Computed values

formula	theory	remark	static dielectric constant κ of the film's parent bulk crystal perpendicular to the interface	bulk ε∞,zz of the film material (z along the film normal)
P4/nmm LaOBr(001) on Pm-3m FeCo(110)	r2SCAN+rVV10	this method missed its lab check	11.1	4.27
PbZrO3(001) [Pbam] (distorted by relaxation)/TiN(100) [Fm-3m]	r2SCAN+rVV10	this method missed its lab check	89.1	5.72
Al2O3(0001) [R-3c]/ML InSe	r2SCAN+rVV10	this method missed its lab check	11.2	3.08
MgF2(110) [P4_2/mnm]/TiAl(001) [P4/mmm]	r2SCAN+rVV10	this method missed its lab check	5.29	1.96
P4/nmm LaOF(001) on P63mc MoN(10-10)	r2SCAN+rVV10	this method missed its lab check	10.7	3.15
P-3m1 La2O3(0001) on Fm-3m Pt(100)	r2SCAN+rVV10	this method missed its lab check	24.9	4.42
SiO2(100) [I-42d]/ML MoSe2	r2SCAN+rVV10	this method missed its lab check	3.75	2.20
SrHfO3(010) [Pnma]/SrRuO3(010) [Pnma]	r2SCAN+rVV10	this method missed its lab check	29.0	4.09
Pnma YScO3(100) on Fm-3m Pt(110)	r2SCAN+rVV10	this method missed its lab check	20.6	4.44
BaZrO3(100) [Pm-3m] (distorted by relaxation)/Pt(100) [Fm-3m]	r2SCAN+rVV10	this method missed its lab check	50.1	4.51
AlGaN2(010) [Pmc2_1]/NiSi(011) [Pnma]	r2SCAN+rVV10	this method missed its lab check	8.62	4.74
YF3(010) [Pnma]/WSi2(101) [I4/mmm]	r2SCAN+rVV10	this method missed its lab check	8.93	2.59
Cm ScAl3N4(010) on monolayer MoSe2	r2SCAN+rVV10	this method missed its lab check	9.08	4.82
P-1 HfZrO4(001) on Fm-3m Ni(110)	r2SCAN+rVV10	this method missed its lab check	15.5	4.53
C2/c Ta2O5(100) on Fm-3m Pd(111)	r2SCAN+rVV10	this method missed its lab check	28.0	5.12
La2O3(0001) [P-3m1]/Ni(111) [Fm-3m]	r2SCAN+rVV10	this method missed its lab check	24.9	4.42
Zr3GeO8(101) [I-42m]/Pt(111) [Fm-3m]	r2SCAN+rVV10	this method missed its lab check	24.4	4.86
ZrO2(11-1) [P2_1/c]/Ta(100) [Im-3m]	r2SCAN+rVV10	this method missed its lab check	19.4	4.82
LaAlO3(110) [Pm-3m]/Nb(110) [Im-3m]	r2SCAN+rVV10	this method missed its lab check	29.5	4.48
Ga2O3(0001) [R-3c]/Ag(111) [Fm-3m]	r2SCAN+rVV10	this method missed its lab check	17.9	3.95
Al2O3(0001) [R-3c]/NiAl(111) [Pm-3m], which rearranged	r2SCAN+rVV10	this method missed its lab check	11.2	3.08
HfO2(10-1) [P2_1/c]/NiAl(110) [Pm-3m]	r2SCAN+rVV10	this method missed its lab check	16.1	4.43
AlGaN2(010) [Pmc2_1]/W(100) [Im-3m]	r2SCAN+rVV10	this method missed its lab check	8.62	4.74
TiO2(101) [I4_1/amd]/RuO2(100) [P4_2/mnm]	r2SCAN+rVV10	this method missed its lab check	54.2	6.12
Al2O3(0001) [R-3c]/Ni(111) [Fm-3m]	r2SCAN+rVV10	this method missed its lab check	11.2	3.08
HfO2(110) [Pca2_1]/RuAl(110) [Pm-3m]	r2SCAN+rVV10	this method missed its lab check	20.6	4.78
CaF2(110) [Fm-3m]/RuO2(100) [P4_2/mnm]	r2SCAN+rVV10	this method missed its lab check	7.05	2.20
Lu2O3(110) [Ia-3]/Fe(110) [Im-3m]	r2SCAN+rVV10	this method missed its lab check	11.8	3.94
P42/nmc ZrO2(001) on Im-3m W(100)	r2SCAN+rVV10	this method missed its lab check	18.1	4.73
P4/nmm LaOF(001) on Fm-3m Cu(100)	r2SCAN+rVV10	this method missed its lab check	10.7	3.15
MgO(100) [Fm-3m]/Co(0001) [P6_3/mmc]	r2SCAN+rVV10	this method missed its lab check	9.38	3.01
BaF2(110) [Fm-3m]/RuO2(100) [P4_2/mnm]	r2SCAN+rVV10	this method missed its lab check	7.33	2.30